Computed values

the reaction Al(CH3)* + H* → Al* + CH4* on Ru(10-11) was studied in harmonic transition-state theory on optB88-vdW//rev-vdW-DF2 (remark: the same calculation in rev-vdW-DF2 missed its lab check on barriers; a lower path, on which other bonds change too, may exist), where its log10 k_fwd (s⁻¹ per site, unit coverages) at 200 °C equals -5.6, its log10 k_fwd (s⁻¹ per site, unit coverages) at 300 °C equals -2.3, its log10 k_fwd (s⁻¹ per site, unit coverages) at 400 °C equals 0.0 and its log₁₀(k_−1/s⁻¹), reverse step, per site with θ = 1 for each reacting adsorbate, T = 300 °C equals 1.5.
A C atom (in C5H13AlO; bonded to 3 H and Al; one of 2 alike) of reacted AlMe2(OiPr) (inserted into a surface Si-Si bond) on Si(100)-(2×1), with one H on each dimer atom (coverage 0.85 per nm²) was studied in PBEsol ΔSCF on r²SCAN+rVV10 geometries (remark: its lab check passed, but had no case like this; other products may be lower), where its C 1s XPS peak position on a binding-energy scale zeroed at the adsorbate-free surface's vacuum level and calibrated with one measured line equals 287.98 eV.
Within optB88-vdW//rev-vdW-DF2, the reaction CoCp(CO)2(g) + 3 SiH2Cl2(g) → CoSi2(s) + SiCl2(g) + 5/2 C2H2(g) + 2 CO(g) + H2(g) + 4 HCl(g) (remark: this method missed its lab check, putting depositions too far uphill) is found to have a reaction energy (electronic) of 9.99 eV, a reaction Gibbs energy at 200 °C with all gaseous species at partial pressures of 1 bar of 5.13 eV, a reaction Gibbs energy at 300 °C with all gaseous species at partial pressures of 1 bar of 4.22 eV and a reaction Gibbs energy at 400 °C with all gaseous species at partial pressures of 1 bar of 3.31 eV.
Within r²SCAN+rVV10, the reaction [C2H3O2]* + Ru(dmpd)2 → dmpd* + [C2H3O2]Ru(dmpd) (Ru(dmpd)2 = bis(2,4-dimethylpentadienyl)ruthenium) at a full inhibitor layer of acetic acid (bound by AcOH + OH* → C2H3O2* + H2O; 0.7 per nm²) on methylated a-SiO2 slab modeling SiOCH, bearing 2.8 Si-CH3 groups and 1.4 OH groups per nm² (1.45 nm² cell) (remark: not checked against measurements; a higher saddle may lie on the way; a spectator ligand has slipped on or left its metal; from a constrained structure, not a true saddle; one patch of a glass that a learned potential made; the slab may have a lower form) is found to have an apparent activation energy relative to the separated reactants of 3.07 eV and an Ea from the adsorbed state of 3.70 eV.
SiGe cluster model GeH2(SiH3)-H undergoing Ge-H oxidation by H2O2 in water (3 further explicit waters, etchant at 1 mol/L, one-step oxidation) was studied in ωB97M-V/C-PCM//B3LYP-D4 (remark: this method missed its lab check), where its G_rel of the reactant complex (RC) at 25 °C, with the infinitely separated reactants set to zero equals 35.4 kJ mol⁻¹ and its ΔG of the product complex vs. separated reactants (25 °C) equals -331.7 kJ mol⁻¹.
Within ωB97X-D3(BJ), gaseous Fe(CO)3(OH2)⁺ (quartet, cation of: aquatricarbonyliron) (remark: a ground state's spin is unsure) is found to have a ZPE of 1.275 eV.
Within LAK on r²SCAN geometries, a Zn atom (bonded to 5 O; 3.59 Å from the defect) at an O vacancy (charge 0; the missing O was bonded to 2 In and 1 Ga; nearest metals In at 1.7 Å, In at 2.3 Å, Ga at 2.4 Å, Ga at 3.1 Å and Zn at 3.5 Å) in amorphous phase of In-Ga-Zn-O with 3:1:2 cation stoichiometry (remark: such values missed their lab check; a learned potential made the glass; it may ionize in a larger cell; the sign means little, as η is near 1) is found to have a ⁶⁷Zn quadrupolar coupling constant C_Q of 24.2 MHz.
Within r²SCAN+rVV10, a shorted capacitor of tetragonal (P4mm) BaTiO3 (001) between RuO2-ended SrRuO3(001) electrodes (17 cation planes thick, ending in BaO, cubic perovskite SrRuO3 strained to fit the film, abrupt single-domain model, with Sr in place of all the outermost cations at its top interface, polarized toward the top interface) (remark: not checked against measurements; sensitive to spin) is found to have an out-of-plane electric field in the film (negative when opposite to the polarization) of -2.3 MV/cm.
the Zr–Ba pair (neutral atoms, isolated) (lowest electronic state found, spin-unrestricted) was studied in scalar-relativistic PBE0 (remark: unlike r2SCAN's), where its Nα − Nβ at R = 0.45 Å equals 4, its Nα − Nβ at R = 2 Å equals 0.00, its Nα − Nβ at R = 2.2 Å equals 0.00 and its Nα − Nβ at R = 2.4 Å equals 4.
an isolated pair of neutral Pd and W atoms (lowest electronic state found, head-on collision, by centre-of-mass energy) was studied in scalar-relativistic PBE0 (remark: not checked against measurements), where its minimum interatomic separation R_min in a collision at 300 eV equals 0.953 Å, its minimum interatomic separation R_min in a collision at 1000 eV equals 0.725 Å and its minimum interatomic separation R_min in a collision at 3000 eV equals 0.534 Å.
Within rev-vdW-DF2, an ordered monolayer of the amine C18H39N (R-NH2 → RNH2*, R = octadecyl) on pristine (101) face of TiO2 in the anatase structure (2.58 molecules per nm², 1 per cell) (remark: this kind of calculation missed its lab check) is found to have a film thickness from the topmost atom of the uncoated substrate to the topmost atom of the monolayer, ignoring hydrogen of 11.7 Å.
Br loss from CH3Br* to give CH3* and Br* on the Si-terminated (10-11) facet of hexagonal-phase MoSi2 was studied in RPBE//rev-vdW-DF2, where its activation barrier relative to the adsorbed reactant equals 0.98 eV and its TS energy vs. gas-phase reactant equals 1.08 eV.
the Ti–I pair (neutral atoms, isolated) (lowest electronic state found, spin-unrestricted) was studied in scalar-relativistic r²SCAN (remark: spin-contaminated, so the true ground state's may differ), where its Nα − Nβ at R = 0.25 Å equals 1, its Nα − Nβ at R = 0.3 Å equals 1 and its Nα − Nβ at R = 0.35 Å equals 1.
the zinc blende phase of Al0.75Sc0.25N with 4.17% of the cations and 4.17% of the N atoms removed to form compensating vacancies (stress-free, one quasi-random Al34Sc12N46 cell) was studied in GGA-PBEsol, where its a-axis length equals 4.476 Å.
The reaction O-H* + MoO2Cl2 → O-MoO2Cl* + HCl at a full inhibitor layer of aniline (bound by aniline + OH* → C6H6N* + H2O; 2.7 per nm²), less one molecule per cell, on amorphous MoO3 with 4.1 × 10¹⁴ OH/cm² (model of Mo native oxide) (1.46 nm² cell) was studied in HSE06-D3(BJ)//r²SCAN+rVV10 (remark: not checked against measurements; from a constrained structure, not a true saddle; one patch of a glass that a learned potential made), where its apparent activation energy relative to the separated reactants equals 0.00 eV and its ΔETS = ETS(with inhibitor) − ETS(without inhibitor), best site on each surface equals -0.26 eV.
HfO2 in the orthorhombic Pbcn structure with 3.12% Te substitution on the cation sublattice (stress-free, one quasi-random Hf31TeO64 cell) was studied in DFT-LDA (remark: not checked against measurements), where its minimum pseudocubic lattice parameter equals 4.891 Å, its length of the middle pseudocubic axis equals 5.157 Å and its maximum pseudocubic lattice parameter equals 5.648 Å.